crystal, symmetry, case, method, WF [eV]
(110)-oriented RhZnSb surface, F-43m, 4.3 Å film, DFT-r2SCAN, 4.4
Au3InSbBi, P21/m, "(001) surface, 8.8 Å film", DFT-HSE06, 4.4